Computed values

* SnGeSSe3 (space group P-1), Te substituting for Se (site 1 of 3), 1 in 12: rVV10 substitution energy E_sub 0.30 eV
* PuSb (space group Fm-3m), (110) surface, 10.9 Å film: PBEsol+SOC near-Fermi-level density of states (DOS, window half-width ≈ 0.2 eV) 3.612 states/eV per atom, largest local magnetic moment (spin contribution) 4.897 μB, maximum absolute m_orb over all atomic sites 2.956 μB
* MgPbS2 (space group R-3m, #166): N12 CBM effective mass 0.32 m_0
* (11-20)-oriented 2H-barium nickel trioxide surface (space group P63/mmc, #194), d_slab = 11.2 Å: hybrid DFT (HSE06) calculated minimum vertical band gap 2.875 eV
* AuCu2In (space group I-4m2), neutral In-on-Au antisite, 36-atom cell: DFT (r2SCAN) mean radial shift ⟨Δr⟩ of the defect's first neighbours (negative if inward) 0.033 Å, largest displacement of a host atom 0.103 Å
* bixbyite diindium trioxide, Be(In) (site 2 of 2), 1/16 substitution: DFT (r2SCAN) calculated width of the largest electronic gap close to E_F 1.482 eV, calculated E_gap (HOMO-LUMO) 0.000 eV; vs experiment: undoped In2O3 (cubic, Ia-3): band gap 2.8 eV (direct)
* aluminium trichloride (space group R-3, #148), freestanding sheet, 4-layer: r2SCAN+rVV10 VBM depth below vacuum 8.25 eV
* SiBi3O7 (space group P63, #173), neutral V(Si), relative to the pure elements, supercell of 44 atoms: hybrid DFT (HSE06) (remark: doubtful: it includes the strain energy of another functional's geometry) E_form 8.93 eV